Computed values

PtTe (R-3m), I substituting for Te, 1 in 26 by DFT-LDA (remark: doubtful: it includes the strain energy of another functional's geometry) → substitution energy -0.10 eV
Sc$_2$InS$_4$ (scandium indium sulfide) (#141), Se-for-S substitution, 1 in every 16 substituted by r²SCAN → substitution energy 0.40 eV
LaY$_2$AlO$_6$ (lanthanum yttrium aluminum oxide) (#31), Lu-for-La substitution, 1 in every 4 substituted by GGA-PBEsol → substitution energy -0.35 eV
Sc$_7$CoCl$_{12}$ (scandium cobalt chloride) (#148), Zr-for-Sc substitution (next to 5 Cl and 1 Co), 1 in every 14 substituted by MACE-MPA-0 (machine-learned potential) → substitution energy 0.99 eV
KSr$_2$InBr$_6$ (potassium strontium indium bromide) (#146), I-for-Br substitution (site 1 of 2), 1 in every 18 substituted by GGA-PBEsol → substitution energy 0.53 eV
TaS$_2$ (tantalum sulfide), Br-for-S substitution in a sheet, 1 in every 24 substituted by HSE (remark: doubtful) → substitution energy -0.59 eV
Nb-Pt-Al compound Nb$_2$Pt$_9$Al (#123), Au-for-Pt substitution (site 3 of 4), 1 in every 18 substituted by r²SCAN → substitution energy 1.46 eV
Bi$_2$Se$_3$O$_{10}$ (#15), Br-for-Se substitution (4-fold site), 1 in every 6 substituted by mBEEF (remark: doubtful: it includes the strain energy of another functional's geometry) → substitution energy 5.61 eV
Ba$_2$Nb$_5$O$_9$ (barium niobium oxide) (#123), Sc-for-Nb substitution (5-fold site), 1 in every 10 substituted by r2SCAN+SOC (remark: doubtful: it includes the strain energy of another functional's geometry) → substitution energy -2.08 eV
MgO$_2$ (magnesium oxide) (#205), Co-for-Mg substitution, 1 in every 16 substituted by r²SCAN (remark: doubtful: two programs disagree under PBEsol) → substitution energy 3.55 eV
Pd3In2S2 (R-3m), N substituting for S, 1 in 8 by r2SCAN+rVV10 → substitution energy 2.51 eV
Ba-Ca-Ag-Zn compound BaCaAg$_2$Zn$_2$ (#12), Sr-for-Ca substitution, 1 in every 4 substituted by MACE-MPA-0 (machine-learned potential) → substitution energy 0.18 eV
Ba3In2P4 (C2/c), As substituting for P (site 1 of 2), 1 in 16 by GGA-PBEsol → substitution energy -0.11 eV
Pd8InGa2 (Immm), Zn substituting for Pd (next to 2 Ga, 2 In and 7 Pd), 1 in 24 by GGA-PBEsol → substitution energy -0.40 eV
MgCd$_2$Zn$_2$O$_5$ (magnesium cadmium zinc oxide) (#119), Cu-for-Zn substitution, 1 in every 10 substituted by GGA-PBEsol → substitution energy 2.52 eV
Ta$_4$ZnGaC$_2$ (tantalum zinc gallium carbide) (#187), Sn-for-Ga substitution, 1 in every 4 substituted by GGA-PBEsol (remark: doubtful) → substitution energy 0.63 eV
hcp Ag, substitutional Pd impurity, 1 in every 36 substituted by GGA-PBEsol (remark: doubtful) → substitution energy -0.12 eV
Ti$_3$SnC (titanium tin carbide) (#12), W-for-Ti substitution (site 2 of 2), 1 in every 18 substituted by r2SCAN+SOC (remark: doubtful: it includes the strain energy of another functional's geometry) → substitution energy 1.76 eV
ilmenite-type ZnSnO$_3$, Ta-for-Zn substitution, 1 in every 8 substituted by MACE-MPA-0 (machine-learned potential) → substitution energy -2.22 eV
stannite Cu$_2$ZnSnS$_4$, Pb-for-Cu substitution, 1 in every 10 substituted by GGA-PBEsol → substitution energy 1.51 eV
CaMgPd$_2$Si$_2$ (calcium magnesium palladium silicide) (#164), Zn-for-Pd substitution, 1 in every 18 substituted by r²SCAN → substitution energy 1.18 eV
Na$_2$MnP$_2$O$_7$ (#2), Ag-for-Na substitution (5-fold site), 1 in every 8 substituted by r²SCAN → substitution energy 3.41 eV
Ca-Zn-In-Ga compound Ca$_2$Zn$_3$InGa$_4$ (#21), Hf-for-Ca substitution, 1 in every 6 substituted by r²SCAN → substitution energy 1.76 eV
Ag$_2$SnSbTe$_4$ (#10), Bi-for-Sb substitution, 1 in every 4 substituted by optB88-vdW (remark: doubtful: it includes the strain energy of another functional's geometry) → substitution energy -0.20 eV